{"formula": "tantalum pentoxide", "sg": "I4/mmm", "case": "at 4.5 GPa", "xc": "DFT-PBE", "relative volume change [%]": -3.046}
{"formula": "Ir2Cu3Al3", "sg": "P-6m2", "case": "at 8 GPa", "xc": "DFT-PBE", "relative volume change [%]": -4.593}
{"formula": "InB2N2Sb", "sg": "P3m1", "case": "at 3 GPa", "xc": "r2SCAN+D3(BJ)", "relative volume change [%]": -2.453}
{"formula": "CrNbN2", "sg": "R-3m", "case": "at 10 GPa", "xc": "DFT-PBEsol", "relative volume change [%]": -3.098}
{"formula": "BiCuSeO", "sg": "P4/nmm", "case": "at 16 GPa", "xc": "DFT-PBE", "relative volume change [%]": -13.84}
{"formula": "Ge2Si5C5", "sg": "Cm", "case": "at 12 GPa", "xc": "DFT-r2SCAN", "remark": "doubtful: the cells may differ in a second way, such as a distortion that only some of them made, so their differences needn't come from the stated change", "relative volume change [%]": -13.13}
{"formula": "In2PCl", "sg": "P-6m2", "case": "at 2 GPa", "xc": "rev-vdW-DF2", "relative volume change [%]": -10.53}
{"formula": "ordered Sn0.5Ge0.25Si0.25", "sg": "P3m1", "case": "at 3 GPa", "xc": "DFT-PBE", "relative volume change [%]": -5.162}
{"formula": "InGaAl2O6", "sg": "R3", "case": "at 7.5 GPa", "xc": "DFT-PBEsol", "relative volume change [%]": -3.313}
{"formula": "Al2PBr", "sg": "P-6m2", "case": "at 4 GPa", "xc": "rev-vdW-DF2", "relative volume change [%]": -9.826}
{"formula": "GaBNAs", "sg": "P-6m2", "case": "at 0.5 GPa", "xc": "r2SCAN+D3(BJ)", "relative volume change [%]": -2.521}
{"formula": "ordered GeSe0.4Te0.6", "sg": "R-3m", "case": "at 2 GPa", "xc": "DFT-r2SCAN", "relative volume change [%]": -3.229}
{"formula": "AuCu5Sn6", "sg": "P-3m1", "case": "at 8 GPa", "xc": "DFT-r2SCAN", "relative volume change [%]": -7.205}
{"formula": "potassium lutetium sulfide", "sg": "R-3m", "case": "at 1 GPa", "xc": "DFT-PBE", "relative volume change [%]": -2.080}
{"formula": "CoNiTe2", "sg": "P-3m1", "case": "at 5 GPa", "xc": "DFT-PBE", "relative volume change [%]": -4.123}
{"formula": "HfSi5C5Sn", "sg": "P3m1", "case": "at 15 GPa", "xc": "DFT-PBEsol", "relative volume change [%]": -7.476}
{"formula": "TiSi4C5", "sg": "R3m", "case": "at 6 GPa", "xc": "DFT (LDA)", "relative volume change [%]": -2.584}
{"formula": "CuZn2InSe4", "sg": "I-42m", "case": "at 2 GPa", "xc": "DFT-PBE", "relative volume change [%]": -3.308}
{"formula": "Cu3Zn3OS5", "sg": "P3m1", "case": "at 3 GPa", "xc": "PBE+D3(BJ)", "relative volume change [%]": -5.757}
{"formula": "NaBr2F", "sg": "P4/mmm", "case": "at 1 GPa", "xc": "DFT (LDA)", "relative volume change [%]": -3.136}
{"formula": "Fe6Co6PtNi", "sg": "P4mm", "case": "at 8 GPa", "xc": "DFT-PBE", "relative volume change [%]": -3.692}
{"formula": "HfZr2O6", "sg": "P-3m1", "case": "at 8 GPa", "xc": "DFT-PBE", "relative volume change [%]": -3.074}
{"formula": "Li2PbTiO4", "sg": "I-4m2", "case": "at 2 GPa", "xc": "DFT-PBE", "relative volume change [%]": -1.746}
{"formula": "GaB5N4As2", "sg": "P3m1", "case": "at 4 GPa", "xc": "rev-vdW-DF2", "relative volume change [%]": -7.067}